First-principles data

According to r2SCAN+rVV10, tetrakis(dimethylamido)hafnium adsorbed on a full inhibitor layer of pentanenitrile (bound by BuCN → C5H8N* + ½ H2; 2.5 per nm²), less one molecule per cell, on clean Ru(0001) (1.57 nm² periodic slab model) has a shortest distance from the molecule's Hf to the surface's Ru of 3.44 Å, a shortest distance from the molecule's N to the surface's Ru of 2.23 Å, a shortest distance from the molecule's Hf to an inhibitor's N of 2.29 Å, a height of the precursor's Hf above the undisturbed layer's top heavy atom of 0.3 Å and a net Bader charge of the adsorbed molecule of 0.20 e.